Crystal & Symmetry & Case & Functional & Remark & Result \\
\hline
bare Ru(0001) & - & C atom (bonded to 2 H and 2 C, and to Ru of the surface) of intact adsorbed CpH, coverage 0.99 per nm² & r2SCAN on r2SCAN+rVV10 geometries & - & ground-state QTAIM charge of C -0.02 e; C Bader charge (core-hole state, incl. hole charge) -1.07 e; extra electrons in the adsorbate's Bader volumes with the core hole relative to the ground state (overestimate of charge transfer) 0.69 \\
Si(111) with a full monolayer of H, one bound to each top Si atom & - & C atom (in C2H2F3O2; bonded to 3 F and C) of reacted CF3COOH (turned into C2H2F3O2 (with H from the slab, on Si)), adsorbed at an areal density of 0.87/nm² & r2SCAN on r2SCAN+rVV10 geometries & other products may be lower & ground-state QTAIM charge of C 1.83 e; C Bader charge (core-hole state, incl. hole charge) 0.90 e; extra electrons in the adsorbate's Bader volumes with the core hole relative to the ground state (overestimate of charge transfer) 0.11 \\
α-cristobalite SiO2(101) with 4.9 single silanols per nm² & - & C atom (in C10H10O3Y; bonded to H, 2 C and Y; C-C 1.40 Å, C-Y 2.64 Å) of the adsorbed product of the step O-Y(C5H5)2* + O3 → O-Y(C5H5)(C5H5O3)* (earlier: YCp3 binds at O-H and loses Cp as CpH), coverage 0.61 per nm² & r2SCAN on r2SCAN+rVV10 geometries & the product may have lower forms & ground-state QTAIM charge of C -0.20 e; C Bader charge (core-hole state, incl. hole charge) -1.24 e; extra electrons in the adsorbate's Bader volumes with the core hole relative to the ground state (overestimate of charge transfer) 0.09 \\
4H-SiC & P63mc & B on C's site next to Be on Si's site, 4H polytype, charge -1, on the C site with 4 Si at 1.89 Å and the Si site with 4 C at 1.89 to 1.90 Å & DFT (r2SCAN) & - & average partial charge from Bader analysis of 3 carbon atoms 2.3 Å away from the defect center -2.75 e; average partial charge from Bader analysis of 3 silicon atoms 2.5 Å away from the defect center 2.60 e; average partial charge from Bader analysis of 2 silicon atoms 3.2 Å away from the defect center 2.74 e; average partial charge from Bader analysis of 2 silicon atoms 3.6 Å away from the defect center 2.73 e; average partial charge from Bader analysis of 2 silicon atoms 3.8 Å away from the defect center 2.71 e; average partial charge from Bader analysis of 3 carbon atoms 4.0 Å away from the defect center -2.70 e \\
bare Mo(110) surface & - & C atom (bonded to H and 2 C, and to 3 Mo of the surface) of intact adsorbed RuCp2, adsorbed at an areal density of 0.89/nm² & r2SCAN on r2SCAN+rVV10 geometries & partly dissociated, with a bond stretched by over 18% & ground-state QTAIM charge of C -0.38 e; C Bader charge (core-hole state, incl. hole charge) -1.20 e; extra electrons in the adsorbate's Bader volumes with the core hole relative to the ground state (overestimate of charge transfer) 0.84 \\
chlorine-passivated Si$_{0.5}$Ge$_{0.5}$(100)-2×1 surface (one Cl on each dimer atom) & - & C atom (in C5H5; bonded to 2 C, and to Si of the surface) of reacted MgCp2 (turned into C10H10ClMg (with Cl from the slab, on Cl and Si)), adsorbed at an areal density of 0.82/nm² & r2SCAN on r2SCAN+rVV10 geometries & one random arrangement of the alloy; other products may be lower; less sure, as electrons probably drifted into a level that the hole pulls down & C Bader charge (core-hole state, incl. hole charge) -1.47 e; extra electrons in the adsorbate's Bader volumes with the core hole relative to the ground state (overestimate of charge transfer) 0.29 \\
clean NiSi(010) (Pnma setting, b the shortest axis) & - & C atom (bonded to 3 F, and to Si of the surface) of intact adsorbed CF3, adsorbed at an areal density of 0.89/nm² & r2SCAN on r2SCAN+rVV10 geometries & the thin slab distorts; the surface is metastable, as it has a lower form; at best metastable, as a reacted form is lower & ground-state QTAIM charge of C 1.26 e; C Bader charge (core-hole state, incl. hole charge) 0.68 e; extra electrons in the adsorbate's Bader volumes with the core hole relative to the ground state (overestimate of charge transfer) 0.40 \\
bare, distorted (100) surface of cubic TaN & - & C atom (bonded to 3 H and C; one of 8 alike) of intact adsorbed Ti(OiPr)4, adsorbed at an areal density of 0.65/nm² & r2SCAN on r2SCAN+rVV10 geometries & the thin slab distorts; the surface is metastable, as it has a lower form; the hole is probably overscreened in this small cell & C Bader charge (core-hole state, incl. hole charge) -1.10 e; extra electrons in the adsorbate's Bader volumes with the core hole relative to the ground state (overestimate of charge transfer) 0.53 \\
β-Si$_{3}$N$_{4}$(0001) surface with 6.0 OH and 6.0 NH groups per nm² & - & C atom (in C11H24HfN3; bonded to 3 H and N; one of 6 alike) of reacted HfCp(NMe2)3 (turned into C11H24HfN3 (with H from the slab, on O)), adsorbed at an areal density of 0.67/nm² & r2SCAN on r2SCAN+rVV10 geometries & the surface is metastable, as it has a lower form; other products may be lower & ground-state QTAIM charge of C 0.37 e; C Bader charge (core-hole state, incl. hole charge) -0.74 e; extra electrons in the adsorbate's Bader volumes with the core hole relative to the ground state (overestimate of charge transfer) 0.07; peak-to-peak variation of the initial-state carbon 1s shift among like atoms 1.00 eV \\
pristine RuAl (110) facet & - & C atom (bonded to H, 2 C and Ru; one of 4 alike) of intact adsorbed (benzene)(1,3-cyclohexadiene)ruthenium, adsorbed at an areal density of 1.00/nm² & r2SCAN on r2SCAN+rVV10 geometries & partly dissociated, with a bond stretched by over 18%; at best metastable, as a reacted form is lower & ground-state QTAIM charge of C -0.21 e; peak-to-peak variation of the initial-state carbon 1s shift among like atoms 0.45 eV \\
pristine InAs (110) facet & - & C atom (in C2H5Zn; bonded to 2 H, C and Zn) of the adsorbed product of the step ZnEt2 → ZnEt* + Et*, adsorbed at an areal density of 0.64/nm² & r2SCAN on r2SCAN+rVV10 geometries & the product may have lower forms & ground-state QTAIM charge of C -0.25 e; C Bader charge (core-hole state, incl. hole charge) -1.15 e; extra electrons in the adsorbate's Bader volumes with the core hole relative to the ground state (overestimate of charge transfer) 0.35 \\
clean (100) surface of germanium with p(2×2) ordering of buckled dimers & - & C atom (in C2H6N; bonded to 3 H and N; one of 2 alike) of the adsorbed product of the step Ta(NMe2)5 → Ta(NMe2)4* + NMe2*, adsorbed at an areal density of 0.78/nm² & r2SCAN on r2SCAN+rVV10 geometries & the product may have lower forms & ground-state QTAIM charge of C 0.34 e; C Bader charge (core-hole state, incl. hole charge) -0.77 e; extra electrons in the adsorbate's Bader volumes with the core hole relative to the ground state (overestimate of charge transfer) 0.21 \\